1. tetragonal Fe1 Mo1 Ni1 Rh1 [I-4m2]: DFT (PBEsol) lowest optical-branch frequency at the BZ center (negative for an imaginary mode) 175.1 1/cm
2. Cd3Zn2SeTe4 [I-4m2]: DFT (PBEsol) lowest optical-branch frequency at the BZ center (negative for an imaginary mode) 28.94 1/cm
3. BaSr2Fe2O6 [I4/mmm]: PET-OMat-S (machine-learned potential) (remark: not the ground state) lowest optical-branch frequency at the BZ center (negative for an imaginary mode) 78.32 1/cm
4. hexagonal Co1 Cu1 Sn2 [P-6m2]: PET-OMat-S (machine-learned potential) lowest optical-branch frequency at the BZ center (negative for an imaginary mode) 72.46 1/cm
5. monoclinic As1 Ge3 P2 [C2/m]: MACE-MPA-0+D3(BJ) (machine-learned potential) lowest optical-branch frequency at the BZ center (negative for an imaginary mode) 60.82 1/cm
6. monoclinic S10 Sn1 W4 [Cm]: PET-OMat-S+D3(BJ) (machine-learned potential) lowest optical-branch frequency at the BZ center (negative for an imaginary mode) 39.17 1/cm
7. orthorhombic Au2 Ba5 Rh1 [Pbam]: PET-OMAD-S (machine-learned potential) lowest optical-branch frequency at the BZ center (negative for an imaginary mode) 18.60 1/cm
8. tetragonal Ca1 In1 N1 [P4/nmm]: PET-OMat-S (machine-learned potential) lowest optical-branch frequency at the BZ center (negative for an imaginary mode) 104.4 1/cm
9. trigonal Au1 Pd1 Sb2 [P-3m1]: LDA+SOC lowest optical-branch frequency at the BZ center (negative for an imaginary mode) 63.82 1/cm
10. tetragonal Al2 Nb1 Ta2 [P4/mbm]: PET-MAD-S 1.6 (machine-learned potential) lowest optical-branch frequency at the BZ center (negative for an imaginary mode) 82.92 1/cm
11. monoclinic Fe6 Ni2 Pt1 [C2/m]: DFT (PBEsol) lowest optical-branch frequency at the BZ center (negative for an imaginary mode) 119.7 1/cm
12. monoclinic C2 Mn1 Sc2 [C2/m]: DFT (PBEsol) lowest optical-branch frequency at the BZ center (negative for an imaginary mode) 168.1 1/cm
13. BeZn4Se3Te2 [Imm2]: PET-OMAD-S+D3(BJ) (machine-learned potential) lowest optical-branch frequency at the BZ center (negative for an imaginary mode) 44.00 1/cm
14. AuInTe2 [I-42m]: DFT (PBEsol) lowest optical-branch frequency at the BZ center (negative for an imaginary mode) 29.56 1/cm
15. trigonal Ga1 In2 La3 [P-3m1]: DFT (PBEsol) lowest optical-branch frequency at the BZ center (negative for an imaginary mode) 58.89 1/cm
16. hexagonal Au1 Ge2 In3 Sr3 [P-62m]: PET-OMAD-S (machine-learned potential) lowest optical-branch frequency at the BZ center (negative for an imaginary mode) 71.52 1/cm
17. hexagonal Ag1 Al3 Ge2 Y3 [P-62m]: DFT (PBEsol) lowest optical-branch frequency at the BZ center (negative for an imaginary mode) 93.66 1/cm
18. NaBeP [P-6m2]: MACE-MPA-0 (machine-learned potential) lowest optical-branch frequency at the BZ center (negative for an imaginary mode) 135.2 1/cm
19. Mg2Y3Au3In [Amm2]: DFT (PBEsol) lowest optical-branch frequency at the BZ center (negative for an imaginary mode) 69.98 1/cm
20. orthorhombic Cu1 Ir1 Zr1 [Cmcm]: MACE-MPA-0 (machine-learned potential) lowest optical-branch frequency at the BZ center (negative for an imaginary mode) 78.67 1/cm
21. orthorhombic Ca2 Sr1 Te3 [Immm]: PET-OMat-S+D3(BJ) (machine-learned potential) lowest optical-branch frequency at the BZ center (negative for an imaginary mode) 64.58 1/cm
22. HfNbMn2 [Fm-3m]: DFT (PBEsol) lowest optical-branch frequency at the BZ center (negative for an imaginary mode) 201.0 1/cm
23. orthorhombic Ge1 La2 S5 [Pbam]: SevenNet-l3i5 (machine-learned potential) lowest optical-branch frequency at the BZ center (negative for an imaginary mode) -34.11 1/cm
24. tetragonal Cu1 Sc5 Zn4 [P4/mmm]: DFT (PBEsol) lowest optical-branch frequency at the BZ center (negative for an imaginary mode) 66.36 1/cm